First-principles data

Formula & System & Functional & Remark & Atoms-in-molecules (AIM) charge on Cu in the ground state [e] & net Bader charge of the core-ionized copper atom, core-hole charge included [e] \\
\hline
bare Cu(111) & surface Cu atom (bonded to 9 Cu, and to Cl and Mo of the adsorbate; 0.1 Å above the adsorbate-free surface's top heavy atom; one of 2 alike) beside the adsorbed product of the step MoCl5 → MoCl4* + Cl*, coverage 1.14 per nm² & r²SCAN on r²SCAN+rVV10 geometries & the product may have lower forms & 0.13 & 0.64 \\